Calculated properties

- oxygen-vacancy–fluorine complex near the interface of an amorphous HfO2 film on amorphous InGa3Zn2O8, 6.3 Å deep in a-InGa3Zn2O8, measured from interface 1: HSE06 (remark: one site in one model; includes a wider rearrangement of the stack; not checked against measurements) binding energy of F relative to interstitial F at 5.4 Å into the amorphous InGa3Zn2O8, positive for bound, EF at the a-InGa3Zn2O8 CBM 1.65 eV